| Formula | Space group | Functional | Remark | Result |
|---|---|---|---|---|
| LiMgIn2 | Pmm2, orthorhombic | r²SCAN | - | spectral width of the hyperbolic region 0.00 eV; CIELAB chroma C*ab 6; perceptual lightness L* 88; a* 5; b* color value (+ yellow, − blue) 2; minimum ħω_p over polarizations 5.94 eV |
| Pd3HgPbS2 | R-3m, rhombohedral | GGA-PBEsol | - | ρ_calc 9.63 g/cc; total density of states (TDOS) at EF 0.29 per eV per atom |
| Be2BrF3 | Ama2 | HSE | - | computed Eg^dir 6.69 eV |
| Cs2Na3(CN2)2(N3) | Fmmm, orthorhombic | r²SCAN | without LO-TO splitting | maximum zone-center phonon frequency (no LO-TO splitting) 2160 cm-1 |